{"compound": "reaction Al(CH3CH(CH2)CH3)3I* → Al(CH3CH(CH2)CH3)3* + I* on Al/Cu-terminated θ-CuAl2(101)", "method": "r2SCAN+rVV10//rev-vdW-DF2", "remark": "the same calculation in rev-vdW-DF2 missed its lab check; no saddle was found on the path", "energy of the highest point on the proposed path relative to the adsorbed reactant [eV]": 0.16}
{"compound": "reaction Co(Me-amd)2* → Co(Me-amd)* + Me-amd* on Si-terminated CoSi2(111) precovered with 2.0 Me-amd per nm²", "system": "1.49 nm² cell, Me-amd: N,N'-dimethylacetamidinate", "method": "optB88-vdW//rev-vdW-DF2", "remark": "the same calculation in rev-vdW-DF2 missed its lab check on clean surfaces' barriers; the layer rearranges into a higher form than its reference, and a lower one may exist; no saddle was found on the path", "energy of the highest point on the proposed path relative to the adsorbed reactant [eV]": 0.12, "barrier along the proposed path, relative to the gas-phase reactant [eV]": -2.64}